1. Ti2Nb3Co4CuGe4Si (I-4m2): hybrid DFT (HSE06) computed min. direct gap 1.08 eV
2. InSBr (P21/c): hybrid DFT (HSE06) computed min. direct gap 3.51 eV, crystallographic density Dx 4.02 g/cm³, E_compound − E_competing phases -7 meV/atom
3. YBiZrO4Cl2 (I4mm): hybrid DFT (HSE06) computed min. direct gap 4.67 eV
4. chalcopyrite ZnSiSb2: HSEsol computed min. direct gap 1.38 eV, computed band gap with SOC 0.97 eV, crystallographic density Dx 5.22 g/cm³, E_compound − E_competing phases 40 meV/atom
5. pyrochlore Gd2Mn2O7: hybrid DFT (HSE06) computed min. direct gap 2.48 eV, computed band gap with SOC 2.47 eV
6. Bi2HfO4S (P21/c): hybrid DFT (HSE06) computed min. direct gap 2.45 eV
7. YAg2Zn2(AsO4)3 (I41/acd): hybrid DFT (HSE06) computed min. direct gap 2.96 eV
8. SrPbSe2 (R-3m): hybrid DFT (HSE06) computed min. direct gap 2.11 eV, computed band gap with SOC 1.64 eV
9. Cs4CdTe3 (P213): hybrid DFT (HSE06) computed min. direct gap 2.81 eV
10. SnBiSbTe (R3m): hybrid DFT (HSE06) computed min. direct gap 0.60 eV
11. Ag3CuZn4Ge2Si2Te12 (P1): DFT (r2SCAN) computed min. direct gap 1.30 eV
12. NdHf3F15 (R3m): hybrid DFT (HSE06) (remark: 4f levels left out) computed min. direct gap 9.28 eV, computed band gap with SOC 9.09 eV
13. Pt3SnO8 (P2/m): hybrid DFT (HSE06) computed min. direct gap 1.62 eV, computed band gap with SOC 1.68 eV, crystallographic density Dx 10.50 g/cm³, E_compound − E_competing phases 10 meV/atom
14. (NH4)2PbBiTe2F3 (R3m): DFT (r2SCAN) computed min. direct gap 1.78 eV
15. Ag3SbO4 (Pmn21): hybrid DFT (HSE06) computed min. direct gap 1.01 eV, crystallographic density Dx 6.22 g/cm³, E_compound − E_competing phases 134 meV/atom
16. VO(SO4) (P21/c): DFT (r2SCAN) computed min. direct gap 1.49 eV